Relaxed structures from a DFT study of interstitial Mn in GaAlSb2 (P-4m2)

They can include metastable forms and reference structures, such as a clean host or a free molecule. Learned potentials proposed many of the starting structures, and made any amorphous part.

A periodic cell (Al12Ga12MnSb24, charge +1, net moment 4 μB), relaxed in HSE06 with forces of up to 0.16 eV/Å left:
49
Lattice="-4.3383 -8.6766 -6.1288 4.3383 -8.6766 6.1288 -8.6766 4.3383 6.1288" pbc="T T T"
Al -6.511 -6.553 -3.066
Al -2.194 -10.968 -2.998
Al -2.153 -6.429 -2.998
Sb -2.153 -8.696 -1.576
Sb -6.463 -4.361 -1.568
Sb -2.156 -13.099 -1.478
Sb -6.52 -8.691 -1.52
Sb -2.168 -4.299 -1.479
Ga -8.65 -4.347 -0.12
Ga -4.333 -8.701 -0.029
Ga -4.347 -4.362 0.035
Sb 0.021 -15.191 1.545
Sb -4.317 -10.859 1.498
Sb 0.009 -10.86 1.515
Sb -8.713 -6.512 1.514
Sb -4.344 -6.545 1.512
Sb 0.001 -6.544 1.528
Mn -10.89 -4.364 1.452
Sb -8.699 -2.19 1.505
Sb -4.344 -2.19 1.532
Sb -0.017 -2.229 1.567
Al -2.161 -10.851 3.047
Al -6.498 -10.816 3.002
Al -6.516 -6.505 3.049
Al -2.175 -6.53 3.057
Al -6.52 -2.204 3.061
Al -2.195 -2.183 3.099
Sb -6.499 -13.021 4.465
Sb -6.512 -8.685 4.559
Sb -2.151 -8.697 4.585
Sb 2.172 -8.707 4.586
Sb -6.498 -4.358 4.589
Sb -2.173 -4.368 4.591
Sb -6.528 -0.026 4.571
Ga -8.634 -8.69 6.13
Ga -4.343 -8.698 6.08
Ga 0.007 -8.709 6.128
Ga -8.655 -4.357 6.116
Ga -4.334 -4.366 6.122
Ga -0.02 -4.363 6.134
Ga -8.654 -0.037 6.14
Ga -4.374 -0.015 6.104
Sb -4.334 -6.548 7.624
Sb 0.013 -6.538 7.635
Sb -4.342 -2.182 7.622
Al -2.165 -6.565 9.148
Al -6.489 -6.527 9.17
Al -6.492 -2.2 9.177
Ga -4.331 -4.386 12.203

A periodic cell (Al12Ga12MnSb24, net moment 5 μB), relaxed in HSE06 with forces of up to 0.12 eV/Å left:
49
Lattice="-4.3383 -8.6766 -6.1288 4.3383 -8.6766 6.1288 -8.6766 4.3383 6.1288" pbc="T T T"
Al -6.525 -6.533 -3.055
Al -2.182 -10.999 -3.011
Sb -2.15 -8.713 -1.62
Sb -2.163 -13.109 -1.468
Sb -6.516 -8.694 -1.529
Sb -6.5 -4.357 -1.535
Sb -2.17 -4.35 -1.492
Ga -8.675 -4.308 -0.053
Ga -4.316 -8.705 -0.045
Ga -12.991 -4.355 -0.002
Ga -4.346 -4.364 0.026
Mn -10.85 -4.384 1.415
Sb -0.011 -15.152 1.547
Sb -4.325 -10.85 1.507
Sb 0.004 -10.844 1.519
Sb -8.729 -6.543 1.511
Sb -4.347 -6.549 1.508
Sb 0.009 -6.55 1.524
Sb -4.334 -2.192 1.531
Sb -8.67 -2.107 1.51
Sb 0.006 -2.234 1.558
Al -6.504 -10.837 3.016
Al -6.531 -6.509 3.033
Al -2.17 -6.524 3.048
Al -2.168 -10.86 3.058
Al -6.508 -2.192 3.063
Al -2.171 -2.187 3.082
Al -10.824 -2.114 3.05
Sb -6.512 -13.034 4.465
Sb -6.522 -8.683 4.553
Sb -2.147 -8.69 4.58
Sb 2.197 -8.726 4.606
Sb -6.492 -4.359 4.579
Sb -2.171 -4.363 4.591
Sb -6.523 -0.024 4.578
Ga -8.639 -8.671 6.142
Ga -4.349 -8.665 6.065
Ga 0.016 -8.709 6.125
Ga -8.662 -4.353 6.101
Ga -4.331 -4.362 6.13
Ga -0.021 -4.363 6.149
Ga -8.658 -0.041 6.144
Ga -4.368 -0.025 6.109
Sb -4.348 -6.54 7.627
Sb -0.002 -6.545 7.643
Sb -4.345 -2.186 7.627
Al -6.496 -6.551 9.188
Al -2.178 -6.562 9.153
Al -6.492 -2.219 9.193

A periodic cell (Al12Ga12MnSb24, charge -1, net moment 2 μB), relaxed in HSE06:
49
Lattice="-4.3383 -8.6766 -6.1288 4.3383 -8.6766 6.1288 -8.6766 4.3383 6.1288" pbc="T T T"
Al -2.185 -10.851 -3.062
Al -6.492 -6.525 -3.069
Al -2.163 -6.423 -3.008
Sb -2.178 -13.007 -1.514
Sb -6.483 -8.689 -1.549
Sb -2.14 -8.664 -1.539
Sb -6.483 -4.346 -1.549
Sb -2.191 -4.303 -1.476
Ga -4.343 -13.019 0.028
Ga -4.311 -8.666 -0.004
Ga -8.634 -4.342 -0.025
Ga -4.357 -4.336 0.05
Mn -10.795 -4.389 1.414
Sb 0.018 -15.169 1.517
Sb -4.339 -10.832 1.522
Sb -0.003 -10.837 1.531
Sb -8.699 -6.599 1.524
Sb -4.352 -6.512 1.548
Sb 0.013 -6.499 1.54
Sb -4.361 -2.163 1.548
Sb -0.03 -2.235 1.535
Sb -8.704 -2.113 1.537
Al -6.509 -10.828 3.042
Al 2.168 -10.85 3.066
Al -2.173 -10.837 3.065
Al -6.538 -6.494 3.062
Al -2.162 -6.506 3.069
Al -6.538 -2.163 3.079
Al -2.175 -2.187 3.078
Sb -6.51 -13.012 4.499
Sb -6.522 -8.669 4.575
Sb -2.156 -8.678 4.605
Sb 2.187 -8.673 4.584
Sb -6.511 -4.336 4.594
Sb -2.172 -4.347 4.614
Sb -6.505 0.001 4.596
Ga -8.667 -8.653 6.136
Ga -4.356 -8.673 6.104
Ga 0.028 -8.681 6.139
Ga -4.341 -4.359 6.144
Ga -8.662 -0.02 6.138
Ga -4.323 -0.043 6.109
Ga -8.67 4.303 6.114
Ga -8.653 -4.319 6.154
Sb -4.357 -6.531 7.639
Sb -4.341 -2.197 7.639
Sb 0.001 -6.519 7.666
Al -2.185 -6.529 9.172
Al -6.487 -2.149 9.202

A periodic cell (Al12Ga12MnSb24, charge -1, net moment 4 μB), relaxed in HSE06 with forces of up to 0.15 eV/Å left:
49
Lattice="-4.3383 -8.6766 -6.1288 4.3383 -8.6766 6.1288 -8.6766 4.3383 6.1288" pbc="T T T"
Al -6.494 -6.524 -3.062
Al -2.178 -10.93 -3.049
Al -2.176 -6.402 -3.04
Sb -2.145 -8.66 -1.619
Sb -6.451 -4.333 -1.574
Sb -2.199 -13.052 -1.479
Sb -6.488 -8.682 -1.514
Sb -2.189 -4.285 -1.463
Ga -0.004 -12.996 0.014
Ga -4.277 -8.687 -0.002
Ga -12.974 -4.366 0.014
Ga 0.008 -4.361 0.028
Ga -8.599 -4.324 -0.041
Ga -4.354 -4.327 0.056
Mn -10.764 -4.359 1.377
Sb 0.003 -15.146 1.528
Sb -4.342 -10.844 1.531
Sb 0.009 -10.824 1.505
Sb -8.697 -6.566 1.521
Sb -4.352 -6.518 1.535
Sb -0.001 -6.519 1.529
Sb -8.706 -2.098 1.546
Sb -4.358 -2.156 1.554
Sb -0.032 -2.24 1.563
Al -6.517 -10.824 3.031
Al -2.155 -10.831 3.044
Al 2.162 -10.842 3.076
Al -6.528 -6.507 3.065
Al -2.17 -6.499 3.064
Al 2.167 -6.511 3.081
Al -6.536 -2.164 3.079
Al -2.188 -2.187 3.103
Sb -6.488 -13.007 4.475
Sb -6.524 -8.677 4.587
Sb -2.148 -8.674 4.587
Sb 2.203 -8.683 4.605
Sb -2.185 -4.351 4.627
Sb -6.495 -4.341 4.587
Sb -6.528 0.004 4.593
Ga -4.342 -8.666 6.106
Ga 0.026 -8.683 6.127
Ga -8.666 -4.33 6.113
Ga -4.352 -0.027 6.109
Ga -4.347 -4.356 6.162
Ga -0.028 -4.358 6.179
Sb -4.362 -6.527 7.649
Sb -4.359 -2.175 7.643
Sb -0.003 -6.536 7.673
Al -2.185 -6.528 9.171

A periodic cell (Al12Ga12MnSb24, charge -3, net moment 2 μB), relaxed in HSE06 with forces of up to 0.11 eV/Å left:
49
Lattice="-4.3383 -8.6766 -6.1288 4.3383 -8.6766 6.1288 -8.6766 4.3383 6.1288" pbc="T T T"
Ga -4.29 -8.491 -5.927
Al -2.19 -10.678 -3.019
Al -6.53 -6.389 -2.992
Sb -2.244 -4.632 -1.78
Sb -2.158 -12.939 -1.543
Sb -6.429 -8.621 -1.55
Sb -2.15 -8.621 -1.37
Sb -6.593 -4.275 -1.395
Ga -0.187 -4.395 -0.128
Ga -4.249 -4.262 -0.087
Ga -4.321 -12.962 0.012
Ga -0.018 -12.919 0.033
Ga -8.595 -8.691 0
Ga -4.319 -8.603 0.1
Ga 0.006 -8.627 0.128
Ga -8.776 -4.102 0.201
Mn -10.867 -5.435 0.7
Sb -0.07 -2.34 1.512
Sb -4.337 -2.139 1.54
Sb -4.347 -10.802 1.578
Sb 0.018 -10.796 1.595
Sb -8.604 -6.578 1.554
Sb -4.346 -6.388 1.565
Sb 0.023 -6.447 1.561
Sb 0.004 -14.962 1.684
Sb -8.691 -1.921 1.707
Al -10.843 -3.464 2.228
Al -6.527 -10.773 3.073
Al -2.17 -10.838 3.125
Al -2.156 -6.461 3.081
Al 2.174 -6.498 3.135
Al -6.489 -6.42 3.132
Al -6.481 -2.05 3.129
Al -2.16 -2.11 3.075
Al 2.171 -10.928 3.193
Sb -6.495 -13.007 4.404
Sb 2.271 -8.692 4.637
Sb -6.506 -8.623 4.619
Sb -2.126 -8.632 4.614
Sb -2.186 -4.288 4.626
Sb -6.538 -4.247 4.649
Sb -6.503 0.102 4.681
Ga -4.313 -8.615 6.13
Ga 0.088 -8.649 6.129
Ga -4.357 -4.321 6.173
Sb 0.022 -6.479 7.647
Sb -4.393 -6.48 7.659
Sb -4.353 -2.164 7.672
Al -2.18 -6.518 9.119

A periodic cell (Al12Ga12MnSb24, charge -2, net moment 3 μB), relaxed in HSE06 with forces of up to 0.15 eV/Å left:
49
Lattice="-4.3383 -8.6766 -6.1288 4.3383 -8.6766 6.1288 -8.6766 4.3383 6.1288" pbc="T T T"
Ga -4.277 -8.497 -5.972
Al -2.183 -10.714 -3.024
Al -6.538 -6.394 -2.981
Sb -2.243 -4.623 -1.735
Sb -2.164 -12.963 -1.544
Sb -6.465 -8.619 -1.513
Sb -2.173 -8.627 -1.396
Sb -6.571 -4.277 -1.394
Ga -0.185 -4.376 -0.102
Ga -4.249 -4.256 -0.056
Ga -4.315 -12.968 0.018
Ga -0.035 -12.914 0.037
Ga -8.647 -8.693 0
Ga -4.332 -8.601 0.09
Ga -0.004 -8.631 0.099
Ga -8.748 -4.12 0.188
Mn -10.848 -5.454 0.679
Sb -0.08 -2.314 1.527
Sb -4.329 -10.798 1.565
Sb 0.029 -10.794 1.599
Sb -8.591 -6.599 1.566
Sb -4.339 -6.4 1.565
Sb 0.027 -6.444 1.553
Sb -4.333 -2.128 1.554
Sb -0.031 -14.978 1.656
Sb -8.679 -1.914 1.677
Al -10.852 -3.428 2.186
Al -6.512 -10.753 3.064
Al -2.161 -10.837 3.126
Al -2.149 -6.459 3.08
Al 2.179 -6.505 3.128
Al -6.476 -6.429 3.142
Al -6.483 -2.053 3.122
Al -2.172 -2.112 3.104
Al 2.172 -10.94 3.207
Sb -6.473 -12.987 4.408
Sb 2.26 -8.696 4.636
Sb -6.514 -8.623 4.643
Sb -2.126 -8.63 4.617
Sb -2.172 -4.294 4.635
Sb -6.528 -4.248 4.646
Sb -6.53 0.104 4.672
Ga -4.314 -8.595 6.127
Ga 0.077 -8.648 6.13
Ga -4.344 -4.319 6.17
Sb -4.395 -6.479 7.671
Sb 0.026 -6.48 7.651
Sb -4.346 -2.156 7.67
Al -2.176 -6.503 9.116

A periodic cell (Al12Ga12MnSb24, net moment 5 μB), relaxed in HSE06 with forces of up to 0.14 eV/Å left:
49
Lattice="-4.3383 -8.6766 -6.1288 4.3383 -8.6766 6.1288 -8.6766 4.3383 6.1288" pbc="T T T"
Al -6.495 -6.555 -3.078
Al -2.207 -10.943 -3.023
Al -2.183 -6.437 -3.011
Sb -2.152 -8.689 -1.574
Sb -6.429 -4.357 -1.606
Sb -2.185 -13.09 -1.494
Sb -6.497 -8.695 -1.522
Sb -2.178 -4.292 -1.488
Ga -8.601 -4.35 -0.116
Ga -4.306 -8.709 -0.004
Ga -4.346 -4.354 0.03
Sb 0.008 -15.176 1.517
Sb -4.327 -10.874 1.515
Sb 0.018 -10.853 1.488
Sb -8.713 -6.505 1.51
Sb -4.351 -6.534 1.516
Sb 0.001 -6.532 1.524
Mn -10.885 -4.359 1.467
Sb -8.715 -2.198 1.509
Sb -4.35 -2.189 1.536
Sb -0.044 -2.266 1.56
Al -6.505 -10.831 3.017
Al -2.141 -10.846 3.025
Al -6.524 -6.51 3.051
Al -2.174 -6.523 3.055
Al -6.532 -2.194 3.054
Al -2.198 -2.197 3.102
Sb -6.473 -13.02 4.489
Sb -6.513 -8.688 4.568
Sb -2.137 -8.697 4.575
Sb 2.191 -8.703 4.581
Sb -6.5 -4.353 4.581
Sb -2.186 -4.373 4.611
Sb -6.527 -0.024 4.574
Ga -8.664 -8.683 6.112
Ga -4.327 -8.706 6.091
Ga 0.028 -8.71 6.12
Ga -4.349 -4.372 6.137
Ga -8.656 -4.345 6.114
Ga -8.667 -0.044 6.129
Ga -4.353 -0.013 6.107
Ga -8.65 4.275 6.107
Ga -0.026 -4.377 6.151
Sb -4.345 -6.552 7.635
Sb 0.007 -6.549 7.65
Sb -4.346 -2.186 7.628
Al -2.17 -6.552 9.158
Al -6.506 -6.517 9.176
Al -6.501 -2.199 9.186

A periodic cell (Al12Ga12MnSb24, charge +2, net moment 5 μB), relaxed in DD-RSH-CAM:
49
Lattice="-4.3383 -8.6766 -6.1288 4.3383 -8.6766 6.1288 -8.6766 4.3383 6.1288" pbc="T T T"
Al -6.518 -6.547 -3.062
Al -2.159 -10.974 -2.96
Al -2.151 -6.386 -2.962
Sb -6.417 -4.34 -1.603
Sb -2.168 -13.106 -1.46
Sb -6.525 -8.676 -1.517
Sb -2.168 -8.681 -1.533
Sb -2.161 -4.248 -1.467
Ga -8.562 -4.352 -0.106
Ga -4.371 -8.682 0.005
Ga -4.34 -4.341 0.049
Sb 0.02 -15.181 1.543
Sb -4.33 -10.848 1.524
Sb -0.004 -10.839 1.527
Sb -8.683 -6.527 1.525
Sb -4.335 -6.521 1.528
Sb -0.018 -6.519 1.534
Mn -10.837 -4.34 1.528
Sb -8.678 -2.168 1.514
Sb -4.337 -2.166 1.541
Sb 0.008 -2.163 1.548
Al -6.503 -10.814 3.041
Al -2.17 -10.814 3.05
Al -6.495 -6.49 3.066
Al -2.178 -6.513 3.072
Al -6.498 -2.2 3.077
Al -2.185 -2.153 3.094
Sb 2.081 -8.675 4.547
Sb -6.508 -13.011 4.557
Sb -6.513 -8.668 4.568
Sb -2.175 -8.675 4.596
Sb -6.486 -4.347 4.597
Sb -2.162 -4.34 4.575
Sb -6.52 -0.018 4.572
Ga 4.228 -8.672 6.036
Ga -8.634 -8.658 6.131
Ga -4.356 -8.654 6.098
Ga -8.638 -4.336 6.123
Ga -4.316 -4.344 6.12
Ga -0.036 -4.338 6.146
Ga -8.638 -0.017 6.143
Ga -4.373 -0.035 6.113
Ga -0.036 -8.676 6.156
Sb -4.322 -6.51 7.65
Sb 0.003 -6.503 7.66
Sb -4.335 -2.184 7.653
Al -6.496 -6.502 9.158
Al -2.164 -6.539 9.185
Al -6.507 -2.17 9.159

A periodic cell (Al12Ga12MnSb24, charge -1, net moment 2 μB), relaxed in DD-RSH-CAM with forces of up to 0.12 eV/Å left:
49
Lattice="-4.3383 -8.6766 -6.1288 4.3383 -8.6766 6.1288 -8.6766 4.3383 6.1288" pbc="T T T"
Al -6.476 -6.544 -3.083
Al -2.185 -10.969 -2.973
Al -2.166 -6.348 -2.961
Sb -2.13 -8.66 -1.603
Sb -6.401 -4.339 -1.623
Sb -6.489 -8.675 -1.53
Sb -2.184 -13.1 -1.445
Sb -2.144 -4.237 -1.42
Ga -8.555 -4.326 -0.078
Ga -4.288 -8.685 -0.023
Ga -4.336 -4.327 0.064
Mn -10.833 -4.355 1.404
Sb 0.049 -15.186 1.541
Sb -4.336 -10.833 1.525
Sb 0.001 -10.832 1.495
Sb -8.73 -6.554 1.534
Sb -4.357 -6.526 1.529
Sb -0.012 -6.507 1.528
Sb -4.364 -2.16 1.572
Sb -0.008 -2.187 1.585
Sb -8.72 -2.116 1.551
Al -6.507 -10.825 3.041
Al -2.154 -10.82 3.033
Al -6.539 -6.497 3.055
Al -2.179 -6.51 3.065
Al 2.16 -6.498 3.055
Al -6.544 -2.16 3.087
Al -2.183 -2.175 3.104
Sb -6.492 -13.012 4.492
Sb 2.095 -8.691 4.514
Sb -6.524 -8.671 4.563
Sb -2.168 -8.681 4.589
Sb -2.178 -4.351 4.603
Sb -6.492 -4.338 4.576
Sb -6.501 0.005 4.598
Ga 4.256 -8.698 6.032
Ga -4.359 -8.676 6.102
Ga -0.001 -8.69 6.144
Ga -8.648 -4.32 6.122
Ga -4.331 -0.03 6.131
Ga -8.643 -8.685 6.153
Ga -4.34 -4.357 6.154
Ga -0.035 -4.358 6.186
Ga -8.614 0.018 6.188
Sb -4.353 -6.535 7.648
Sb 0 -6.534 7.679
Sb -4.35 -2.189 7.66
Al -6.521 -6.528 9.169
Al -2.181 -6.533 9.18

A periodic cell (Al12Ga12MnSb24, charge -1, net moment 4 μB), relaxed in DD-RSH-CAM:
49
Lattice="-4.3383 -8.6766 -6.1288 4.3383 -8.6766 6.1288 -8.6766 4.3383 6.1288" pbc="T T T"
Al -6.473 -6.559 -3.091
Al -2.184 -10.973 -2.978
Al -2.185 -6.379 -2.976
Sb -6.341 -4.337 -1.696
Sb -2.157 -8.668 -1.59
Sb -2.225 -13.108 -1.463
Sb -6.48 -8.683 -1.511
Sb -2.171 -4.243 -1.442
Ga -8.458 -4.338 -0.103
Ga -0.006 -12.997 0.006
Ga -4.281 -8.69 0.031
Ga -4.343 -4.314 0.06
Mn -10.777 -4.345 1.433
Sb 0.02 -15.166 1.502
Sb 0.017 -10.809 1.475
Sb -8.723 -6.528 1.546
Sb -4.364 -6.507 1.537
Sb -0.023 -6.513 1.531
Sb -8.733 -2.148 1.545
Sb -4.358 -10.86 1.555
Sb -0.029 -2.216 1.556
Sb -4.363 -2.142 1.56
Al -2.134 -10.807 3.002
Al 2.155 -10.852 3.051
Al -6.528 -10.831 3.057
Al -6.533 -6.502 3.067
Al -2.184 -6.498 3.065
Al 2.154 -6.509 3.051
Al -6.541 -2.165 3.068
Al -2.189 -2.18 3.102
Sb -6.474 -13.011 4.54
Sb 2.136 -8.686 4.544
Sb -6.525 -8.672 4.582
Sb -2.164 -8.678 4.572
Sb -6.489 -4.335 4.567
Sb -2.173 -4.35 4.619
Sb -6.527 -0.008 4.584
Ga -4.34 -8.679 6.119
Ga -0.004 -8.68 6.126
Ga 4.301 -8.695 6.09
Ga -8.653 -4.314 6.1
Ga -4.346 0.001 6.118
Ga -0.039 -4.378 6.215
Ga -4.34 -4.344 6.153
Ga -8.642 -0.013 6.175
Sb -4.354 -2.158 7.647
Sb -0.017 -6.555 7.705
Sb -4.355 -6.524 7.651
Al -2.192 -6.532 9.197

A periodic cell (Al12Ga12MnSb24, charge -3, net moment 2 μB), relaxed in DD-RSH-CAM with forces of up to 0.12 eV/Å left:
49
Lattice="-4.3383 -8.6766 -6.1288 4.3383 -8.6766 6.1288 -8.6766 4.3383 6.1288" pbc="T T T"
Ga -4.381 -8.52 -5.976
Al -2.186 -10.725 -2.99
Al -6.526 -6.389 -3.003
Sb -2.267 -4.686 -1.794
Sb -2.15 -12.966 -1.522
Sb -6.449 -8.599 -1.539
Sb -2.135 -8.614 -1.395
Sb -6.554 -4.272 -1.419
Ga -0.225 -4.393 -0.121
Ga -4.231 -4.25 -0.062
Ga -4.319 -12.969 0.029
Ga -0.004 -12.931 0.048
Ga -8.615 -8.625 0.022
Ga -4.313 -8.591 0.084
Ga 0.02 -8.621 0.13
Ga -8.718 -4.087 0.172
Mn -10.869 -5.567 0.563
Sb -4.328 -10.785 1.564
Sb 0.031 -10.802 1.59
Sb -8.528 -6.556 1.637
Sb -4.317 -6.388 1.567
Sb 0.032 -6.436 1.566
Sb -0.136 -2.376 1.566
Sb -4.365 -2.122 1.563
Sb 0.011 -14.996 1.674
Sb -8.706 -1.922 1.758
Al -10.844 -3.5 2.196
Al -6.523 -10.699 3.019
Al -2.155 -10.835 3.111
Al -2.139 -6.455 3.087
Al 2.18 -6.489 3.129
Al -2.218 -2.11 3.119
Al 2.166 -10.974 3.193
Al -6.412 -6.417 3.19
Al -6.487 -2.019 3.164
Sb -6.507 -12.934 4.316
Sb 2.223 -8.707 4.584
Sb -6.488 -8.627 4.646
Sb -2.126 -8.637 4.596
Sb -2.19 -4.293 4.641
Sb -6.516 -4.223 4.654
Sb -6.524 0.166 4.699
Ga -4.297 -8.652 6.142
Ga 0.071 -8.654 6.126
Ga -4.352 -4.318 6.207
Sb -4.412 -6.505 7.659
Sb 0.019 -6.493 7.656
Sb -4.361 -2.12 7.659
Al -2.196 -6.486 9.103

A periodic cell (Al12Ga12MnSb24, charge -3, net moment 4 μB), relaxed in DD-RSH-CAM with forces of up to 0.14 eV/Å left:
49
Lattice="-4.3383 -8.6766 -6.1288 4.3383 -8.6766 6.1288 -8.6766 4.3383 6.1288" pbc="T T T"
Al -2.172 -10.871 -2.97
Al -6.524 -6.351 -2.98
Sb -2.295 -4.65 -1.677
Sb -2.167 -13.089 -1.497
Sb -2.168 -8.673 -1.494
Sb -6.483 -8.564 -1.495
Sb -6.546 -4.235 -1.407
Ga -0.207 -4.342 -0.06
Ga -4.328 -12.976 0.045
Ga 0.007 -8.666 0.04
Ga -4.268 -4.198 0.017
Ga -0.011 -13.034 0.068
Ga -8.651 -8.608 0.063
Ga -4.303 -8.573 0.06
Ga -8.677 -3.878 0.341
Mn -10.726 -5.563 0.441
Sb -4.301 -10.768 1.542
Sb 0.034 -10.841 1.532
Sb 0.022 -6.474 1.529
Sb -0.035 -15.139 1.633
Sb -4.327 -6.394 1.583
Sb -0.089 -2.279 1.584
Sb -4.395 -2.064 1.613
Sb -8.538 -6.589 1.717
Al -10.754 -3.451 2.114
Sb -8.871 -1.526 2.118
Al -6.516 -10.693 2.972
Al 2.163 -11.039 3.136
Al -2.117 -10.845 3.082
Al 2.165 -6.572 3.103
Al -2.131 -6.449 3.073
Al -2.213 -2.057 3.13
Al -6.399 -6.452 3.224
Al -6.529 -1.999 3.184
Sb -6.472 -12.945 4.219
Sb 2.191 -8.79 4.55
Sb -2.117 -8.643 4.567
Sb -2.159 -4.273 4.611
Sb -6.48 -4.223 4.64
Sb -6.503 -8.67 4.654
Sb -6.539 0.192 4.731
Ga -8.657 -12.895 6.106
Ga -4.284 -8.735 6.107
Ga 0.063 -8.635 6.126
Ga -4.307 -4.321 6.199
Sb -4.43 -6.546 7.599
Sb -4.369 -2.127 7.647
Sb 0.009 -6.487 7.681
Al -2.247 -6.508 9.066

A periodic cell (Al12Ga12MnSb24, charge -2, net moment 3 μB), relaxed in DD-RSH-CAM with forces of up to 0.12 eV/Å left:
49
Lattice="-4.3383 -8.6766 -6.1288 4.3383 -8.6766 6.1288 -8.6766 4.3383 6.1288" pbc="T T T"
Al -2.182 -10.766 -2.989
Al -6.54 -6.395 -2.987
Sb -2.261 -4.664 -1.756
Sb -2.162 -12.997 -1.521
Sb -6.48 -8.601 -1.509
Sb -2.146 -8.629 -1.424
Sb -6.535 -4.272 -1.414
Ga -0.215 -4.345 -0.104
Ga -4.322 -12.966 0.03
Ga -8.654 -8.648 0.028
Ga -4.231 -4.248 -0.037
Ga -0.007 -17.2 0.095
Ga -0.024 -12.939 0.051
Ga -4.317 -8.584 0.065
Ga 0.012 -8.623 0.107
Ga -8.692 -4.111 0.171
Mn -10.844 -5.588 0.555
Sb 0.038 -6.42 1.55
Sb -4.311 -10.774 1.551
Sb 0.035 -10.802 1.593
Sb -4.312 -6.397 1.574
Sb -0.148 -2.336 1.596
Sb -4.365 -2.114 1.573
Sb -0.028 -15.021 1.659
Sb -8.527 -6.598 1.656
Sb -8.701 -1.907 1.733
Al -10.852 -3.466 2.167
Al -6.507 -10.69 3.008
Al -2.151 -10.831 3.114
Al -2.127 -6.45 3.081
Al 2.177 -6.506 3.121
Al -2.236 -2.108 3.143
Al 2.161 -10.977 3.201
Al -6.408 -6.419 3.191
Al -6.494 -2.026 3.153
Sb -6.465 -12.919 4.312
Sb 2.218 -8.716 4.588
Sb -2.127 -8.63 4.603
Sb -2.182 -4.295 4.643
Sb -6.504 -8.624 4.654
Sb -6.505 -4.225 4.658
Sb -6.538 0.168 4.685
Ga -4.308 -8.628 6.131
Ga 0.068 -8.647 6.131
Ga -4.335 -4.322 6.207
Sb -4.416 -6.502 7.678
Sb 0.023 -6.484 7.659
Sb -4.359 -2.134 7.672
Al -2.19 -6.468 9.094

A periodic cell (Al12Ga12MnSb24, net moment 5 μB), relaxed in DD-RSH-CAM with forces of up to 0.12 eV/Å left:
49
Lattice="-4.3383 -8.6766 -6.1288 4.3383 -8.6766 6.1288 -8.6766 4.3383 6.1288" pbc="T T T"
Al -6.495 -6.564 -3.082
Al -2.181 -10.99 -2.979
Al -2.181 -6.404 -2.989
Sb -6.387 -4.351 -1.656
Sb -2.151 -8.69 -1.582
Sb -2.214 -13.133 -1.48
Sb -6.491 -8.701 -1.53
Sb -2.19 -4.268 -1.472
Ga -8.526 -4.348 -0.138
Ga -4.299 -8.708 0.005
Ga -4.355 -4.35 0.048
Sb -0.001 -15.176 1.518
Sb -4.34 -10.873 1.53
Sb 0.017 -10.855 1.475
Sb -8.708 -6.516 1.517
Sb -4.351 -6.534 1.53
Sb -0.013 -6.519 1.519
Mn -10.841 -4.362 1.475
Sb -8.705 -2.186 1.525
Sb -4.355 -2.178 1.543
Sb -0.034 -2.254 1.575
Al -6.513 -10.837 3.021
Al -2.139 -10.834 3.004
Al -6.523 -6.508 3.052
Al -2.173 -6.517 3.055
Al -6.525 -2.194 3.062
Al -2.198 -2.203 3.099
Sb -6.46 -13.026 4.483
Sb 2.165 -8.709 4.547
Sb -6.52 -8.686 4.559
Sb -2.143 -8.698 4.561
Sb -6.494 -4.356 4.574
Sb -2.185 -4.37 4.608
Sb -6.531 -0.021 4.569
Ga -8.676 -8.688 6.108
Ga -4.33 -8.702 6.086
Ga 0.021 -8.704 6.12
Ga -4.344 -4.371 6.143
Ga -8.648 -4.34 6.109
Ga -8.668 -0.03 6.135
Ga -4.351 -0.02 6.099
Ga -0.047 -4.385 6.178
Sb -4.353 -6.551 7.639
Sb -4.35 -2.185 7.637
Sb -0.003 -6.559 7.676
Al -2.181 -6.553 9.16
Al -6.514 -6.524 9.162
Al -6.513 -2.205 9.168
Ga -4.346 -4.39 12.203

A periodic cell (Al12Ga12MnSb24, charge +1, net moment 6 μB), relaxed in HSE06:
49
Lattice="-4.3383 -8.6766 -6.1288 4.3383 -8.6766 6.1288 -8.6766 4.3383 6.1288" pbc="T T T"
Al -6.49 -6.572 -3.088
Al -2.16 -10.966 -2.978
Al -2.162 -6.433 -2.978
Sb -6.374 -4.356 -1.646
Sb -2.191 -13.125 -1.479
Sb -6.505 -8.699 -1.524
Sb -2.171 -8.699 -1.532
Sb -2.159 -4.273 -1.48
Ga -8.513 -4.359 -0.118
Ga -4.345 -8.705 0.015
Ga -4.327 -4.35 0.032
Sb 0.03 -15.221 1.51
Sb -4.341 -10.88 1.523
Sb 0.007 -10.863 1.473
Sb -8.69 -6.528 1.509
Sb -4.341 -6.53 1.521
Sb -0.017 -6.524 1.506
Mn -10.834 -4.365 1.467
Sb -8.688 -2.188 1.509
Sb -4.343 -2.18 1.531
Sb 0.013 -2.187 1.53
Al -2.147 -10.835 3.013
Al -6.51 -10.855 3.05
Al -6.51 -6.516 3.055
Al -2.172 -6.528 3.059
Al -6.511 -2.197 3.063
Al -2.174 -2.18 3.076
Sb 2.065 -8.703 4.516
Sb -6.497 -13.039 4.579
Sb -6.515 -8.691 4.571
Sb -2.177 -8.702 4.58
Sb -6.494 -4.359 4.579
Sb -2.167 -4.36 4.584
Sb -6.516 -0.028 4.585
Ga 4.213 -8.704 6.02
Ga -8.66 -8.703 6.111
Ga -4.35 -8.685 6.103
Ga -0.035 -8.698 6.134
Ga -4.333 -4.357 6.114
Ga -8.648 -4.348 6.106
Ga -8.649 -0.019 6.136
Ga -4.35 -0.037 6.112
Ga -0.036 -4.377 6.154
Sb -4.336 -6.524 7.638
Sb -4.34 -2.198 7.646
Sb -0.001 -6.541 7.665
Al -6.517 -6.533 9.147
Al -2.175 -6.549 9.186
Al -6.522 -2.19 9.153
